Relaxed structures from a DFT study of interstitial V at the perfect screw dislocation in Si (Fd-3m)

They can include metastable forms and reference structures, such as a clean host or a free molecule. Learned potentials proposed many of the starting structures, and made any amorphous part.

The defect in the dipole's cell (Si576V, charge +1, net moment 2 μB), relaxed in r2SCAN:
577
Lattice="20.3435 -18.8596 1.9249 19.8426 18.8596 -1.9245 0 0 15.3992" pbc="T T T"
Si 28.892 9.818 -0.957
Si 13.285 8.965 -0.687
Si 26.657 9.082 -0.734
Si 13.279 6.609 -0.624
Si 15.504 9.772 -0.55
Si 24.412 13.01 -0.574
Si 17.762 5.88 -0.461
Si 24.439 5.945 -0.533
Si 19.98 6.686 -0.452
Si 19.973 9.042 -0.493
Si 22.194 9.849 -0.535
Si 15.504 12.13 -0.517
Si 22.188 12.207 -0.483
Si 17.722 12.934 -0.443
Si 17.79 3.526 -0.323
Si 17.7 15.288 -0.311
Si 19.911 16.105 -0.29
Si 13.571 -0.452 0.049
Si 15.735 0.366 -0.029
Si 39.061 0.385 0.01
Si 19.85 18.456 -0.044
Si 5.596 0.439 0.082
Si 28.776 0.52 0.284
Si 13.504 -2.811 0.359
Si 26.929 -2.762 0.432
Si 5.487 2.783 0.359
Si 34.528 3.472 0.387
Si 32.309 2.65 0.509
Si 11.319 -3.701 0.643
Si 7.719 3.504 0.61
Si 11.308 -6.02 0.718
Si 7.712 5.878 0.706
Si 30.021 6.677 0.844
Si 29.144 -9.04 0.928
Si 29.143 -6.673 0.861
Si 30.024 9.035 0.92
Si 9.056 -6.683 1.043
Si 9.928 9.01 0.977
Si 9.927 6.647 1.054
Si 31.358 -5.905 1.194
Si 27.781 3.703 1.24
Si 27.768 6.022 1.167
Si 12.162 9.758 1.195
Si 25.546 9.852 1.24
Si 31.344 -3.53 1.292
Si 14.409 5.846 1.347
Si 25.545 12.216 1.302
Si 6.763 -2.665 1.379
Si 12.204 2.677 1.351
Si 16.631 6.647 1.439
Si 23.32 6.715 1.404
Si 16.626 9.003 1.391
Si 23.317 9.072 1.373
Si 18.846 9.808 1.432
Si 14.381 12.912 1.396
Si 4.544 -3.486 1.501
Si 33.578 -2.802 1.539
Si 25.58 2.874 1.534
Si 14.424 3.488 1.492
Si 21.103 5.906 1.479
Si 18.838 12.163 1.477
Si 21.055 12.97 1.466
Si 10.286 -0.55 1.603
Si 18.914 2.74 1.635
Si 21.126 3.549 1.608
Si 21.027 15.323 1.606
Si 33.472 -0.458 1.812
Si 25.513 0.541 1.832
Si 23.338 -0.363 1.886
Si 2.197 0.415 1.907
Si 12.405 0.354 1.883
Si 18.989 0.391 1.902
Si 35.698 0.36 1.911
Si 16.783 -0.429 1.953
Si 6.676 -0.34 2.029
Si 19.157 -16.123 2.181
Si 21.368 -15.309 2.203
Si 21.201 -3.567 2.208
Si 16.83 -2.781 2.185
Si 23.392 -2.765 2.233
V 25.614 -1.908 2.208
Si 21.346 -12.954 2.334
Si 19.084 -6.706 2.339
Si 14.618 -3.589 2.289
Si 35.655 2.704 2.264
Si 4.361 3.57 2.286
Si 16.882 -12.221 2.372
Si 23.565 -12.156 2.411
Si 16.874 -9.863 2.424
Si 23.564 -9.799 2.444
Si 19.097 -9.062 2.382
Si 14.633 -5.943 2.419
Si 21.311 -5.919 2.355
Si 14.658 -13.025 2.462
Si 25.788 -6.657 2.514
Si 10.154 -2.774 2.511
Si 12.417 -9.088 2.622
Si 25.786 -9.007 2.582
Si 12.418 -6.74 2.63
Si 28.024 -3.524 2.578
Si 31.167 3.492 2.554
Si 28.01 -5.885 2.729
Si 8.814 2.865 2.657
Si 31.157 5.855 2.694
Si 28.825 0.588 2.787
Si 8.711 0.559 2.933
Si 28.894 9.83 2.9
Si 7.935 -5.866 3.035
Si 11.06 5.846 3.046
Si 32.51 -6.75 3.114
Si 28.922 2.887 3.087
Si 26.663 9.076 3.144
Si 7.946 -3.497 3.155
Si 30.23 -2.756 3.23
Si 11.062 3.48 3.184
Si 13.284 6.634 3.232
Si 26.662 6.718 3.157
Si 13.279 8.996 3.169
Si 24.435 5.943 3.327
Si 15.504 9.781 3.3
Si 22.191 9.841 3.313
Si 15.498 12.137 3.333
Si 24.408 13 3.265
Si 17.756 5.871 3.386
Si 19.976 6.678 3.394
Si 19.97 9.035 3.354
Si 22.186 12.198 3.364
Si 17.716 12.942 3.409
Si 34.712 -3.593 3.451
Si 3.394 -2.718 3.483
Si 15.563 2.699 3.473
Si 17.779 3.515 3.523
Si 24.442 3.588 3.469
Si 17.693 15.297 3.542
Si 36.924 -2.785 3.554
Si 22.241 2.759 3.552
Si 19.904 16.109 3.565
Si 3.241 -0.379 3.822
Si 36.873 -0.432 3.784
Si 26.837 -0.298 3.779
Si 15.606 0.357 3.828
Si 22.297 0.404 3.823
Si 39.081 0.385 3.835
Si 19.83 18.458 3.831
Si 13.381 -0.459 3.93
Si 20.101 -0.399 3.854
Si 5.407 0.434 3.9
Si 32.497 0.359 3.857
Si 22.494 -16.096 4.101
Si 18.031 -15.345 4.139
Si 17.941 -3.572 4.127
Si 20.148 -2.747 4.124
Si 30.373 -0.538 4.144
Si 13.49 -2.803 4.208
Si 5.473 2.792 4.212
Si 18.007 -12.988 4.277
Si 24.688 -12.936 4.338
Si 20.229 -12.181 4.268
Si 20.223 -9.823 4.31
Si 15.755 -6.727 4.332
Si 22.451 -6.659 4.309
Si 17.973 -5.926 4.259
Si 24.683 -3.516 4.253
Si 34.521 3.488 4.252
Si 13.543 -12.238 4.434
Si 15.759 -9.083 4.365
Si 22.449 -9.021 4.355
Si 24.687 -5.873 4.399
Si 26.916 -2.665 4.425
Si 32.299 2.683 4.392
Si 26.912 -12.16 4.511
Si 13.54 -9.886 4.501
Si 26.914 -9.807 4.526
Si 11.258 -3.526 4.458
Si 7.659 3.68 4.497
Si 11.267 -5.901 4.554
Si 7.672 5.998 4.574
Si 29.152 -6.699 4.708
Si 30.021 6.654 4.687
Si 29.142 -9.056 4.774
Si 9.933 9.018 4.829
Si 30.02 9.017 4.764
Si 9.051 -6.666 4.902
Si 9.924 6.661 4.9
Si 31.4 -6.022 5.022
Si 27.805 5.889 5.034
Si 31.406 -3.701 5.092
Si 27.814 3.514 5.133
Si 12.16 9.776 5.071
Si 25.531 9.874 5.088
Si 6.772 -2.697 5.199
Si 12.214 2.647 5.228
Si 14.409 5.832 5.194
Si 16.627 9.001 5.238
Si 23.311 9.072 5.224
Si 25.531 12.228 5.154
Si 4.55 -3.503 5.338
Si 14.433 3.469 5.346
Si 21.097 5.905 5.325
Si 16.631 6.642 5.289
Si 23.312 6.715 5.257
Si 18.848 9.807 5.279
Si 18.843 12.164 5.322
Si 14.383 12.914 5.255
Si 21.062 12.974 5.312
Si 33.594 -2.81 5.377
Si 25.582 2.794 5.384
Si 8.691 0.529 5.454
Si 18.903 2.738 5.482
Si 21.115 3.547 5.455
Si 21.038 15.33 5.451
Si 33.661 -0.452 5.691
Si 6.572 -0.374 5.734
Si 18.968 0.387 5.729
Si 25.672 0.45 5.685
Si 16.778 -0.434 5.756
Si 23.457 -0.376 5.754
Si 2.195 0.414 5.806
Si 35.827 0.362 5.768
Si 12.301 0.322 5.876
Si 19.165 -16.125 6.025
Si 21.377 -15.316 6.048
Si 16.821 -2.784 6.028
Si 14.612 -3.595 6.135
Si 21.297 -3.535 6.061
Si 23.514 -2.714 6.097
Si 35.676 2.702 6.107
Si 4.358 3.57 6.142
Si 21.353 -12.961 6.182
Si 16.884 -12.212 6.226
Si 19.101 -9.052 6.234
Si 19.094 -6.696 6.192
Si 21.315 -5.89 6.204
Si 14.662 -13.014 6.324
Si 23.573 -12.161 6.26
Si 16.878 -9.855 6.276
Si 23.568 -9.805 6.294
Si 14.631 -5.949 6.261
Si 12.408 -9.089 6.444
Si 25.796 -9.03 6.428
Si 12.408 -6.732 6.431
Si 25.793 -6.67 6.368
Si 8.823 2.75 6.364
Si 31.125 3.484 6.435
Si 28.041 -3.527 6.452
Si 10.164 -2.884 6.504
Si 28.017 -5.891 6.563
Si 31.136 5.853 6.554
Si 30.36 -0.572 6.665
Si 28.891 9.816 6.743
Si 10.268 -0.579 6.782
Si 7.918 -5.862 6.894
Si 30.279 -2.879 6.946
Si 11.044 5.841 6.889
Si 32.505 -6.728 7.009
Si 7.916 -3.497 7.033
Si 11.031 3.474 7.007
Si 26.653 6.729 6.958
Si 13.285 8.965 7.012
Si 26.656 9.077 6.966
Si 28.917 2.76 7.08
Si 13.28 6.609 7.075
Si 15.504 9.773 7.149
Si 24.411 13.01 7.126
Si 17.762 5.878 7.238
Si 24.437 5.933 7.167
Si 19.981 6.683 7.245
Si 19.973 9.041 7.205
Si 22.193 9.849 7.164
Si 15.504 12.13 7.182
Si 22.187 12.206 7.216
Si 34.707 -3.592 7.304
Si 3.414 -2.72 7.325
Si 15.579 2.707 7.332
Si 24.447 3.579 7.3
Si 17.722 12.934 7.256
Si 36.917 -2.783 7.413
Si 22.237 2.767 7.396
Si 17.788 3.524 7.378
Si 17.7 15.289 7.387
Si 19.911 16.106 7.409
Si 32.396 0.325 7.565
Si 22.282 0.414 7.628
Si 13.57 -0.453 7.748
Si 3.371 -0.377 7.68
Si 20.077 -0.403 7.684
Si 26.665 -0.366 7.72
Si 36.871 -0.433 7.682
Si 15.734 0.365 7.669
Si 39.061 0.386 7.709
Si 19.85 18.457 7.656
Si 5.596 0.439 7.781
Si 20.157 -2.752 7.946
Si 22.488 -16.093 7.962
Si 18.043 -15.339 7.984
Si 17.945 -3.566 7.97
Si 28.784 0.538 7.991
Si 18.014 -12.986 8.124
Si 20.232 -12.181 8.114
Si 17.966 -5.922 8.106
Si 24.644 -3.511 8.086
Si 13.502 -2.811 8.059
Si 5.487 2.783 8.059
Si 34.527 3.472 8.088
Si 24.69 -12.934 8.198
Si 20.223 -9.826 8.157
Si 15.753 -9.082 8.215
Si 22.445 -9.024 8.201
Si 15.747 -6.725 8.183
Si 22.439 -6.668 8.151
Si 24.66 -5.869 8.242
Si 26.858 -2.692 8.243
Si 32.308 2.65 8.211
Si 13.526 -12.229 8.287
Si 13.524 -9.865 8.348
Si 11.318 -3.702 8.343
Si 7.719 3.504 8.31
Si 26.906 -12.137 8.409
Si 26.912 -9.788 8.403
Si 11.307 -6.021 8.418
Si 7.712 5.878 8.407
Si 30.015 6.673 8.545
Si 29.148 -9.045 8.626
Si 29.153 -6.682 8.554
Si 30.022 9.031 8.62
Si 9.055 -6.685 8.743
Si 9.93 9.008 8.676
Si 9.927 6.645 8.754
Si 31.365 -5.905 8.89
Si 27.75 3.691 8.944
Si 27.763 6.009 8.869
Si 12.164 9.757 8.895
Si 25.546 9.852 8.939
Si 31.366 -3.531 8.99
Si 14.41 5.846 9.047
Si 25.545 12.216 9.001
Si 6.763 -2.665 9.079
Si 12.205 2.677 9.052
Si 16.632 6.647 9.138
Si 23.32 6.714 9.102
Si 16.625 9.003 9.09
Si 23.317 9.071 9.071
Si 18.846 9.808 9.13
Si 14.382 12.912 9.096
Si 4.543 -3.486 9.201
Si 33.592 -2.802 9.236
Si 25.564 2.804 9.229
Si 14.425 3.487 9.193
Si 21.102 5.908 9.177
Si 18.838 12.163 9.176
Si 21.055 12.97 9.165
Si 10.287 -0.55 9.303
Si 18.913 2.739 9.335
Si 21.123 3.552 9.306
Si 21.026 15.323 9.306
Si 33.477 -0.458 9.51
Si 25.494 0.447 9.549
Si 23.334 -0.38 9.607
Si 2.197 0.416 9.607
Si 12.407 0.354 9.584
Si 18.982 0.389 9.601
Si 35.7 0.36 9.61
Si 16.779 -0.431 9.652
Si 6.676 -0.341 9.728
Si 19.158 -16.122 9.88
Si 21.369 -15.307 9.902
Si 21.276 -3.542 9.905
Si 16.831 -2.783 9.881
Si 23.485 -2.722 9.943
Si 21.348 -12.953 10.033
Si 19.088 -6.703 10.038
Si 21.306 -5.896 10.049
Si 14.619 -3.589 9.988
Si 35.656 2.704 9.964
Si 4.362 3.572 9.985
Si 16.882 -12.221 10.072
Si 23.566 -12.152 10.109
Si 16.875 -9.863 10.123
Si 23.566 -9.794 10.142
Si 19.097 -9.059 10.081
Si 14.632 -5.944 10.119
Si 14.658 -13.025 10.162
Si 25.791 -6.633 10.214
Si 10.155 -2.774 10.211
Si 12.415 -9.09 10.321
Si 25.786 -8.989 10.28
Si 12.417 -6.742 10.329
Si 28.044 -3.5 10.276
Si 31.156 3.484 10.254
Si 28.026 -5.868 10.409
Si 8.814 2.865 10.357
Si 31.153 5.849 10.393
Si 28.801 0.567 10.511
Si 8.711 0.559 10.632
Si 28.894 9.83 10.599
Si 7.935 -5.866 10.735
Si 11.06 5.847 10.747
Si 32.512 -6.752 10.812
Si 28.908 2.872 10.782
Si 26.663 9.078 10.843
Si 7.946 -3.498 10.854
Si 30.249 -2.77 10.926
Si 11.062 3.481 10.885
Si 13.284 6.634 10.932
Si 26.66 6.721 10.854
Si 13.279 8.997 10.87
Si 24.436 5.942 11.024
Si 15.505 9.781 11
Si 22.191 9.842 11.011
Si 15.497 12.137 11.034
Si 24.409 13.001 10.964
Si 24.447 3.589 11.148
Si 17.756 5.872 11.086
Si 19.975 6.682 11.091
Si 19.97 9.037 11.053
Si 22.186 12.199 11.063
Si 17.716 12.941 11.109
Si 34.718 -3.593 11.152
Si 3.393 -2.718 11.183
Si 15.565 2.699 11.174
Si 17.78 3.516 11.223
Si 17.692 15.297 11.245
Si 36.928 -2.785 11.254
Si 22.24 2.776 11.251
Si 19.903 16.109 11.266
Si 26.767 -0.326 11.422
Si 3.241 -0.378 11.522
Si 36.874 -0.432 11.484
Si 15.609 0.357 11.53
Si 22.279 0.426 11.51
Si 39.081 0.385 11.535
Si 19.83 18.458 11.531
Si 13.383 -0.459 11.632
Si 20.095 -0.399 11.553
Si 5.407 0.435 11.6
Si 32.499 0.356 11.556
Si 22.495 -16.095 11.801
Si 18.031 -15.345 11.838
Si 17.947 -3.57 11.822
Si 20.155 -2.751 11.795
Si 30.38 -0.548 11.832
Si 24.632 -3.494 11.93
Si 13.491 -2.803 11.907
Si 5.473 2.793 11.911
Si 18.006 -12.989 11.976
Si 24.688 -12.934 12.036
Si 20.227 -12.182 11.967
Si 20.22 -9.825 12.008
Si 15.754 -6.728 12.031
Si 22.437 -6.663 11.998
Si 17.972 -5.925 11.955
Si 26.843 -2.656 12.035
Si 34.52 3.487 11.95
Si 13.54 -12.242 12.133
Si 15.757 -9.084 12.063
Si 22.443 -9.022 12.051
Si 24.659 -5.855 12.093
Si 32.298 2.68 12.088
Si 26.911 -12.155 12.209
Si 13.539 -9.889 12.2
Si 26.912 -9.8 12.221
Si 11.259 -3.526 12.157
Si 7.658 3.681 12.196
Si 11.267 -5.9 12.254
Si 7.671 6 12.271
Si 29.152 -6.697 12.394
Si 30.02 6.653 12.385
Si 29.142 -9.054 12.469
Si 9.93 9.024 12.529
Si 30.02 9.017 12.463
Si 9.051 -6.666 12.602
Si 9.923 6.665 12.599
Si 31.401 -6.025 12.722
Si 27.803 5.89 12.731
Si 31.419 -3.706 12.789
Si 27.807 3.515 12.824
Si 12.159 9.776 12.772
Si 25.531 9.877 12.786
Si 6.772 -2.696 12.898
Si 12.215 2.648 12.928
Si 14.41 5.832 12.895
Si 16.627 9.001 12.939
Si 23.312 9.075 12.923
Si 25.531 12.23 12.854
Si 4.55 -3.502 13.038
Si 14.434 3.47 13.046
Si 21.095 5.916 13.026
Si 16.631 6.642 12.988
Si 23.312 6.719 12.952
Si 18.849 9.807 12.979
Si 18.843 12.164 13.022
Si 14.381 12.913 12.956
Si 21.062 12.973 13.012
Si 33.601 -2.811 13.08
Si 25.574 2.8 13.072
Si 8.691 0.53 13.152
Si 18.908 2.744 13.181
Si 21.117 3.563 13.152
Si 21.039 15.329 13.151
Si 33.662 -0.452 13.391
Si 6.572 -0.373 13.433
Si 23.448 -0.369 13.428
Si 18.974 0.393 13.43
Si 25.659 0.456 13.359
Si 16.783 -0.431 13.459
Si 2.195 0.413 13.506
Si 35.828 0.361 13.469
Si 12.302 0.323 13.577
Si 19.165 -16.125 13.724
Si 21.377 -15.316 13.748
Si 16.823 -2.782 13.721
Si 14.614 -3.594 13.834
Si 21.279 -3.536 13.751
Si 23.485 -2.707 13.786
Si 35.676 2.702 13.805
Si 4.358 3.57 13.841
Si 21.353 -12.96 13.881
Si 16.883 -12.213 13.925
Si 19.099 -9.054 13.933
Si 19.09 -6.698 13.89
Si 21.31 -5.891 13.898
Si 14.661 -13.015 14.023
Si 23.573 -12.159 13.959
Si 16.877 -9.856 13.975
Si 23.566 -9.803 13.99
Si 14.632 -5.948 13.96
Si 28.059 -3.538 14.014
Si 12.408 -9.089 14.143
Si 25.793 -9.024 14.125
Si 12.409 -6.732 14.131
Si 25.785 -6.66 14.055
Si 8.823 2.752 14.062
Si 31.122 3.476 14.132
Si 10.164 -2.883 14.203
Si 28.015 -5.897 14.255
Si 31.132 5.849 14.252
Si 30.361 -0.575 14.351
Si 10.268 -0.578 14.481
Si 7.919 -5.861 14.593
Si 30.277 -2.88 14.636
Si 11.043 5.843 14.588
Si 32.502 -6.729 14.711
Si 7.916 -3.496 14.733
Si 11.03 3.476 14.706
Si 26.655 6.734 14.654
Si 28.908 2.75 14.768
Si 34.703 -3.594 15.009
Si 3.414 -2.72 15.025
Si 15.581 2.708 15.032
Si 24.447 3.592 14.986
Si 36.915 -2.783 15.116
Si 22.239 2.783 15.091
Si 32.394 0.324 15.264
Si 22.305 0.433 15.304
Si 3.371 -0.377 15.38
Si 20.094 -0.389 15.386
Si 26.647 -0.382 15.386
Si 36.871 -0.434 15.383
Si 20.145 -2.741 15.629
Si 22.488 -16.093 15.662
Si 18.042 -15.34 15.683
Si 17.936 -3.564 15.669
Si 24.614 -3.542 15.738
Si 18.013 -12.986 15.823
Si 20.232 -12.183 15.813
Si 22.432 -6.673 15.845
Si 17.967 -5.921 15.804
Si 24.69 -12.934 15.896
Si 20.221 -9.828 15.856
Si 15.752 -9.083 15.915
Si 22.444 -9.03 15.9
Si 15.746 -6.725 15.883
Si 24.659 -5.89 15.949
Si 13.524 -12.232 15.986
Si 13.523 -9.867 16.047
Si 26.906 -12.138 16.107
Si 26.911 -9.788 16.099
